{"formula": "a-InGaZnO4 obtained at a quenching rate of 270 K ps⁻¹", "case": "O atom (neighbours Ga at 1.89 Å (which has 4 O), Ga at 1.97 Å (4 O), In at 2.16 Å (4 O); 2.27 Å from the defect) at an O vacancy (charge +2; the missing O was bonded to 2 In and 1 Ga; nearest metals Ga at 2.1 Å, In at 2.4 Å, In at 2.8 Å, Ga at 3.5 Å and In at 3.8 Å), 1 eV broadening, energies calibrated against the measured ZnO peak", "xc": "r²SCAN with a full core hole", "remark": "not checked against measurements; a learned potential made the glass; includes a lasting rearrangement of the glass", "cross section at the 1st of 3 maxima in the O K-edge NEXAFS spectrum [Mb]": 1.12, "σ_peak (O K-edge, 2nd of 3 peaks) [Mb]": 0.54, "absolute height of the 3rd of 3 oxygen K-edge absorption peaks [Mb]": 0.48}